{"compound": "wurtzite HgSe", "space_group": "P63mc", "system": "(10-10) surface, 3.8 Å film", "method": "PET-OMAD-S (machine-learned potential)", "surface energy γ [J m⁻²]": 0.16}